First-principles data

Compound & Space group & System & Method & Remark & Quadrupole coupling eQVzz/h of ⁴⁵Sc [MHz] & Field-gradient asymmetry η \\
\hline
wurtzite AlN & P63mc & B on Al's site next to Sc on Al's site, charge -1, spin 1/2, about C1 symmetry, nucleus: Sc with 5 N at 2.08 to 2.86 Å, part of the defect and with the most spin & HSE06 & not checked against measurements & -22.6 & 0.76 \\